At the r2SCAN meta-GGA level, Pt2SnBi (P-6m2) shows a density of states within about 0.2 eV of the Fermi level of 0.374 states/eV per atom and a mean Fermi velocity of 9.007 10⁵ m/s.
At the DFT (PBEsol) level, a magnesium substitutional on iron in FeNaFr2Cl6 (Fm-3m) (1 of 4 replaced) shows a net spin moment of the cell of 14 μB and a largest spin moment on one atom of 3.699 μB.
At the HSE06 hybrid DFT level, a neutral yttrium vacancy defect in Rh2RuYC (P4/mmm) (simulation box of 30 atoms) (remark: doubtful: the average over energy may be far from the value at the Fermi level itself, and can even change the other way) shows a density of states within about 0.4 eV of the Fermi level of 0.495 states/eV per atom.
According to PET-OMat-S (machine-learned potential), Hf3Ba3As2P4 (P-1) has an energy of formation of -1.09 eV/atom.
According to HSE06 hybrid DFT, MgScNi (P-62m) has a density of states within about 0.2 eV of the Fermi level of 0.685 states/eV per atom.
According to DFT-LDA, a (110) slab of Ga2NiV (P4/mmm) (7.7 Å thick) has a density of states within about 0.2 eV of the Fermi level of 0.734 states/eV per atom.
At the DFT (PBEsol) level, PdTi (P4/mmm) shows an energy of formation of -0.56 eV/atom.
At the r2SCAN meta-GGA level, a palladium substitutional on copper in CuYSrSe3 (Cmcm) (doped with 25% palladium) shows a lattice constant a of 4.068 Å, a lattice constant b of 13.67 Å, a lattice constant c of 10.60 Å, a mean distance from the doped site to its 4 nearest neighbours of 2.583 Å and a change in volume per atom of 0.215 %.
At the r²SCAN+D3(BJ) level, SiSTe (P21/c) shows a hole mass (harmonic mean over directions) of 1.429 m_e.
According to mBEEF, Pt4SeS3O16 (Imm2) (remark: doubtful: it includes the strain energy of another functional's geometry) has an energy of formation of -0.70 eV/atom.
At the DFT (PBEsol) level, a (100) slab of BeCa2N2 (I4/mmm) (3.5 Å thick) shows an electron affinity of 1.41 eV.
At the HSE03 level, Al4Au8Y (P-1) shows a density of states within about 0.4 eV of the Fermi level of 0.299 states/eV per atom.
According to r2SCAN meta-GGA, Zn2Ba2PSbO (P1) has a volume of 23.9 Å³/atom.
According to DFT (PBEsol), Ba3Sr2Ca (Pm) has a bulk modulus of 11 GPa.
At the r2SCAN meta-GGA level, a niobium substitutional on molybdenum in Mo2VCsO8 (P-3) (1 of 6 replaced) shows a lattice constant a of 5.706 Å, a lattice constant c of 8.035 Å, a mean distance from the doped site to its 4 nearest neighbours of 1.848 Å and a change in volume per atom of 0.467 %.
At the r2SCAN meta-GGA level, Cu7Al (R-3m) shows a density of states within about 0.2 eV of the Fermi level of 0.291 states/eV per atom.
According to PET-OMat-S (machine-learned potential), PdRh4 (Immm) has an energy of formation of 0.04 eV/atom.
At the DFT-LDA level, NiUAs2 (P4/nmm) shows a density of states within about 0.4 eV of the Fermi level of 1.613 states/eV per atom and a largest spin moment on one atom of 1.359 μB.
According to DFT (PBEsol), the (100) surface of UFe2Si2 (I4/mmm) (3.9 Å film) (remark: doubtful) has a surface energy of 1.87 J/m2.
At the r²SCAN+SOC level, a neutral indium vacancy defect (site 3 of 4) in In9La2Ca (P4/mmm) (24-atom supercell, referenced to the pure elements) shows a defect formation energy of 1.12 eV.
According to r2SCAN meta-GGA, Mo3Nb2Ti (Cmm2) has a volume of 16.5 Å³/atom.
At the DFT (PBEsol) level, a (001) slab of Cu3NiPt2 (I41/amd) (22.0 Å thick) shows a work function of 5.38 eV.
At the r²SCAN+D3(BJ) level, SnCuCa (P-62m) shows a volume of 21.2 Å³/atom.
According to r²SCAN+rVV10, a ruthenium substitutional on silicon in orthorhombic silicon(IV) sulfide (Ibam) (1 of 16 replaced) has a lattice constant a of 5.522 Å, a lattice constant b of 9.533 Å, a lattice constant c of 5.574 Å, a mean distance from the doped site to its 4 nearest neighbours of 2.235 Å and a change in volume per atom of 0.577 %.